Within r2SCAN meta-GGA, an O atom (bonded to 3 In; 3.06 Å from the defect) at an O vacancy holding one H (charge +1; as H on metal; the missing O was bonded to 2 In and 1 Zn; nearest metals In at 1.9 Å, In at 2.0 Å, In at 3.2 Å, Zn at 3.4 Å and In at 3.4 Å) in low-density amorphous InGaZnO4 (5.53 g/cm³) (remark: not checked against measurements; a learned potential made the glass; includes a lasting rearrangement of the glass; without the cell's charged background, about 0.2 eV higher per unit of positive charge; with the core hole its sign may differ) is found to have an initial-state O 1s core-level shift (CLS) from the mean O binding energy in the defect-free film of -0.76 eV and an initial-state chemical shift of the O 1s XPS binding energy from the same atom's defect-free value of -0.17 eV.